Computed values

## ZrNi7 (space group P-6m2, hexagonal)
MACE-MPA-0 (machine-learned potential) results
formation energy: -0.14 eV/atom